| compound | system | theory | remark | result |
|---|---|---|---|---|
| rutile TiO2 codoped with 2 Ga_Ti and 1 Mo_Ti per 16 f.u. | lowest-energy config. found, stress = 0, SG Cm, ideal rutile axes, a ≤ b | PBEsol on r²SCAN+rVV10 geometries | not checked against measurements | average titanium Born charge along a 5.95 e; mean Ti BEC along b 5.95 e; mean titanium Born dynamical charge along c 7.42 e; average gallium Born charge along a 3.95 e; mean Ga BEC along b 3.95 e; mean gallium Born dynamical charge along c 3.99 e |
| rutile TiO2 codoped with 1 Be_Ti and 1 W_Ti per 16 f.u. | minimum-energy configuration among those examined, no residual stress, sp. gr. P1, rutile parent-cell axes (a ≤ b) | PBEsol on r²SCAN+rVV10 geometries | not checked against measurements; the rutile cell is partly reconstructed; the rutile cell can't hold a distortion that may lower it | average titanium Born charge along a 5.91 e; mean Ti BEC along b 6.05 e; mean titanium Born dynamical charge along c 7.14 e; average tungsten Born charge along a 7.98 e; mean W BEC along b 8.39 e; mean tungsten Born dynamical charge along c 6.92 e |
| rutile TiO2 with 2 Sc_Ti and 1 V_O per 24-f.u. cell | minimum-energy configuration among those examined, no residual stress, sp. gr. P1, rutile parent-cell axes (a ≤ b) | PBEsol on r²SCAN+rVV10 geometries | not checked against measurements | average titanium Born charge along a 5.87 e; mean Ti BEC along b 5.85 e; mean titanium Born dynamical charge along c 7.16 e; average scandium Born charge along a 4.32 e; mean Sc BEC along b 4.39 e; mean scandium Born dynamical charge along c 5.11 e |
| anatase-phase TiO2/GeO2 superlattice with (100) interfaces | 2 and 2 cation planes in turn, stress-free, space group Pmna, the ideal anatase cell's axes | PBEsol on r²SCAN+rVV10 geometries | not checked against measurements | average titanium Born charge along a 5.17 e; mean Ti BEC along b 6.36 e; mean titanium Born dynamical charge along c 5.46 e; average germanium Born charge along a 5.05 e; mean Ge BEC along b 4.31 e; mean germanium Born dynamical charge along c 4.18 e |